r2SCAN+rVV10 run on C16H13Cl2P (space group P-1) finished: dNN(C–H) = 1.08 Å, closest C–C contact distance = 1.21 Å, dNN(C–P) = 1.82 Å, dNN(P–Cl) = 2.09 Å